First-principles data

monoclinic ordered In₀.₈Ga₀.₂P₀.₂Sb₀.₈ (Cm, no. 8), (0 1 0) slab, 4.5-Å-thick slab by DFT-HSE06 → ionization potential (IP) 5.29 eV